DFT results

crystal	space group	system	experiment	functional	remark	result
BaCo2Si2	I4/mmm	-	-	r²SCAN	-	volume 18.7 Å³/atom
fcc thulium	-	-	Tm (phase not stated): ordered moment = 7 μB (for Tm, low temperature, antiphase domain structure)	r²SCAN	-	density of states within about 0.2 eV of the Fermi level 7.552 states/eV per atom; mean Fermi velocity 0.656 10⁵ m/s; spin polarisation near the Fermi level -73.57 %; largest spin moment on one atom 1.464 μB
Ce1 Ge1 Ti1 (100)	P4/nmm, no. 129	slab thickness = 10.0 Å	-	PBEsol	-	magnetic moment 0.23 μB/atom
ordered Mn2Ga0.5Al2.5	C2/m, no. 12	-	-	HSE06	-	computed band gap 0.00 eV
La6CO5	C2/m	-	-	r²SCAN	-	shortest distance between two atoms 2.550 Å
Co1 Zr4 (010)	Ibam, no. 72	slab thickness = 6.3 Å	-	EAM (force field)	-	surface energy 1.40 J/m2
Cd4FeOSe4	I-4	-	-	HSE06	doubtful: it includes the strain energy of another functional's geometry	formation energy -0.77 eV/atom
Ca1 Pb2 S2 Sn1 Te2	P2/m, no. 10	-	-	r2SCAN0	doubtful: the cell's symmetry or starting geometry may have kept it from a lower structure	computed band gap 1.18 eV
As2 Na2 Th1 (10-11)	P-3m1, no. 164	slab thickness = 6.9 Å	-	r²SCAN	-	ionization potential 3.07 eV
Bi3 Ga1 Hf2	P-4m2, no. 115	neutral O interstitial defect, supercell size: 24 atoms, reference: pure elements	-	BLYP	doubtful: it includes the strain energy of another functional's geometry	formation energy -2.93 eV
Bi2 O2 S3 Sr2 (010)	C2/m, no. 12	slab thickness = 7.9 Å	-	PBEsol	-	ionization potential 4.64 eV
Ba3 O9 Pb2 Sc1	P-3m1, no. 164	Sb atom occupying a Pb lattice site, 1/4 substitution	-	r2SCAN+rVV10	-	substitution energy -4.48 eV
ilmenite NiTiO3	R-3	Hf substituting for Ni, 1 in 8	-	HSE06	not the ground state	computed widest gap near the Fermi level 3.159 eV; computed gap between filled and empty levels 0.000 eV; net spin moment of the cell 12 μB; largest spin moment on one atom 1.706 μB
Sb2OSSe	C2/m	sheet, 1 layer	-	HSE06+D3	-	mean distance to the nearest neighbour 2.291 Å; height between the outermost atoms 3.543 Å; lattice constant a 4.082 Å; lattice constant b 10.31 Å
Ba6IrO2	C2/m	(010) surface, 4.4 Å film	-	HSE06	-	work function 2.18 eV
Be1 S2 Zn1	Pna21, no. 33	-	-	HSE06	-	volume 16.9 Å³/atom